Formula  System  Method  Remark  Result
ion-pair production in the gas phase (e + GeH₃(SH) → GeH₃⁺ + SH⁻ + e)  -  B2GP-PLYP-D3(BJ)//ωB97X-D3(BJ)  not checked against measurements  thermodynamic threshold (T = 0 K) 9.00 eV
interstitial Cl in non-crystalline Ga-Zn oxide of metal ratio Ga:Zn = 1:1  three-coordinate chloride site when q = -1, r(Zn–Cl) = 2.39, 2.46 and 2.75 Å, EC − EF = 0, ½Cl₂ reference state  HSE06 (relaxed in HSE06)  a learned potential made the glass; not checked against measurements; one site in one model  ΔEf (charge -1) -0.78 eV
Si(100)-(2×1), with one Cl on each dimer atom  reaction Cl* + PH3 → PH2* + HCl, 1.18 nm² cell  ωB97M-V//r2SCAN+rVV10  not checked against measurements  reaction energy between isolated reactants and isolated products 0.46 eV
C dangling bond (backed by three Si) with added F near the interface of nitrided SiO2 on the polar faces of 4H-SiC  1.0 Å into the 4H-SiC from interface 2, the C face, (000-1), of 4H-SiC against nitrided SiO2  HSE  one site in one model; the site was built around H, so may be tight; a lower structure may be missing; not checked against measurements  binding energy (positive if bound) relative to interstitial F 7.3 Å into the 4H-SiC (Fermi level at the VBM of 4H-SiC) 3.41 eV; binding energy (positive if bound) relative to interstitial F 7.3 Å into the 4H-SiC (Fermi level at mid-gap of 4H-SiC) 3.91 eV; binding energy (positive if bound) relative to interstitial F 7.3 Å into the 4H-SiC (Fermi level at the CBM of 4H-SiC) 0.92 eV
isolated slab with 6 metal-atom layers built from bulk P42/nmc ZrO₂ in the (101) orientation  indexed on a 3.6 × 3.6 × 5.2 Å cell, bare, doped with 1 La for Zr and 1 interstitial H per 45 Å² cell, dopants in the second cation layer  r2SCAN+rVV10  not checked against measurements  dissolution energy of hexagonal La₂O₃ together with H₂O (displaced host cations form monoclinic ZrO₂) -0.056 eV per La; ΔE_vac(doped) − ΔE_vac(undoped) with ΔE_vac taken as dopant-side face minus far face 0.01 eV
dissociative electron attachment to gas-phase SiF₂(NH₃) giving SiF(NH₃)⁻ (a weakly bound complex of fragments) + F  -  CCSD(T)//ωB97X-D3(BJ)  not checked against measurements  thermodynamic threshold (T = 0 K) 6.18 eV
6-atom copper nucleus on the surface of monolayer MoSe₂  minimum-energy configuration found, non-reacted with the surface  GGA-PBEsol  the same calculation in r2SCAN+rVV10 missed its lab check  Eb = [n E_adatom/slab − E_cluster/slab − (n − 1) E_slab]/n 1.01 eV; energy to remove one atom from the cluster as an isolated adatom 1.96 eV; per-atom energy with the bulk metal as zero 1.44 eV; energy released per atom on forming the adsorbed cluster from free gas-phase atoms (positive if exothermic) 2.64 eV; fragmentation energy into adsorbed clusters of 4 and 2 atoms 2.55 eV; fragmentation energy into adsorbed clusters of 3 and 3 atoms 2.68 eV
amorphous SiO2 with 4.1 OH per nm², carrying the product of O-H* + RuCpEt(CO)2 → O-Ru(C5H5)(CO)2* + C2H6  H2 adsorbed, surface cell area 1.45 nm²  ωB97M-V//r2SCAN+rVV10  not checked against measurements; one patch of a glass that a learned potential made; the precursor's own reaction is doubtful; the slab has a lower form  energy of molecular adsorption, with negative values meaning bound -0.10 eV
oxygen vacancy near the a-SiO₂/a-InGaZnO₄ interface (model 2)  distance to interface 2 = 2.1 Å, in a-InGaZnO₄, nearest neighbors 1 × Ga, 2 × In, 1 × Zn  r²SCAN  one site in one model; shallow levels aren't counted; a lower structure may be missing  thermodynamically stable charge state for all Fermi levels in the gap of amorphous InGaZnO₄ 2 e
gas-phase reaction BH2(iBu) → BH3 + Me2C=CH2  -  transition-state theory on r2SCAN-D4//ωB97M-V  not checked against measurements; the saddle lies below the separated products  log10 of the high-pressure-limit rate constant in s⁻¹ at 200 °C 3.3; log10 of the high-pressure-limit rate constant in s⁻¹ at 300 °C 5.7; log10 of the high-pressure-limit rate constant in s⁻¹ at 400 °C 7.4
bare W(110) surface  (cyclopentadienyl)tris(dimethylamido)hafnium adsorbed on a full inhibitor layer of ethanol (bound by EtOH → C2H5O* + ½ H2; 6.7 per nm²), surface cell area 1.48 nm²  r2SCAN+rVV10  -  shortest Hf–H distance between the molecule and an inhibitor (Hf in the molecule, H in the inhibitor) 3.42 Å; precursor Hf height above the top non-hydrogen atom of the undisturbed layer 3.4 Å; Bader net charge of the adsorbate 0.01 e
SiF₄ adsorbate on monoclinic HfO₂(001) bearing 7.6 bridging F per nm² from fluorination  molecularly adsorbed at 0.95 per nm²  r2SCAN+rVV10  one of several forms of this termination; the surface is metastable, as it has a lower form; at best metastable, as a reacted form is lower in r2SCAN+rVV10  distortion energy of the surface on adsorption 1.35 eV; molecular deformation energy on adsorption 3.27 eV; interaction energy of adsorbate and substrate frozen in their adsorbed geometries -5.81 eV; nonlocal dispersion contribution to the adsorption energy -0.35 eV; zero-point energy change upon adsorption (ΔZPE) 0.02 eV; highest harmonic wavenumber of the adsorbate 1023 cm⁻¹